HSE03 run on VNiGa (11-20) (space group P-6m2, hexagonal), 6.1 Å thin film (remark: doubtful: it includes the strain energy of another functional's geometry) finished: specific surface energy = 2.20 J/m^2
SOGGA run on Ca3Sn (10-11) (space group P63/mmc, hexagonal), 8.2 Å thin film (remark: doubtful: it includes the strain energy of another functional's geometry) finished: specific surface energy = 0.90 J/m^2
HSE run on GaAl4P2As3 (100) (space group Imm2, orthorhombic), 7.9 Å thin film finished: specific surface energy = 0.83 J/m^2
PET-OMAD-S (machine-learned potential) run on ZnHfN2 (11-20) (space group R-3m, rhombohedral), 5.0 Å thin film finished: specific surface energy = 1.56 J/m^2
LDA run on BaSrAgBi (110) (space group F-43m, cubic), 5.7 Å thin film (remark: doubtful: it includes the strain energy of another functional's geometry) finished: specific surface energy = 0.66 J/m^2
HSE run on Pt3Sn4 (001) (space group C2/m, monoclinic), 5.4 Å thin film (remark: doubtful: it includes the strain energy of another functional's geometry) finished: specific surface energy = 0.83 J/m^2
r²SCAN+rVV10 run on Ba3MnN3 (0001) (space group P63/m, hexagonal), 13.6 Å thin film (remark: doubtful: it includes the strain energy of another functional's geometry) finished: specific surface energy = 0.62 J/m^2
PET-OMat-S (machine-learned potential) run on SrAsH (110) (space group P21/m, monoclinic), 6.3 Å thin film finished: specific surface energy = 0.28 J/m^2
GGA-PBEsol run on Ti5Se4 (001) (space group I4/m, tetragonal), 3.4 Å thin film finished: specific surface energy = 1.37 J/m^2
HISS run on LaPdGeN (100) (space group P4/nmm, tetragonal), 3.9 Å thin film (remark: doubtful: it includes the strain energy of another functional's geometry) finished: specific surface energy = 0.93 J/m^2
GGA-PBEsol run on K2NaCrH6 (110) (space group Fm-3m, cubic), 5.7 Å thin film finished: specific surface energy = 0.45 J/m^2
GGA-PBEsol run on Ta3W2Mo (110) (space group P4/mmm, tetragonal), 6.8 Å thin film finished: specific surface energy = 3.18 J/m^2
SevenNet-l3i5 (machine-learned potential) run on Y3CBi (space group P63/mmc), (10-10) surface, 5.8 Å film finished: specific surface energy = 0.35 J/m^2
r²SCAN run on RbO4Br (100) (space group Pnma, orthorhombic), 14.1 Å thin film finished: specific surface energy = 0.21 J/m^2
vdW-DF3-opt2 run on Ti2Ta4Nb (010) (space group P-1, triclinic), 18.3 Å thin film (remark: doubtful: it includes the strain energy of another functional's geometry) finished: specific surface energy = 2.59 J/m^2
TM run on Cd2OTe (110) (space group I-42d, tetragonal), 8.2 Å thin film (remark: doubtful: it includes the strain energy of another functional's geometry) finished: specific surface energy = 0.51 J/m^2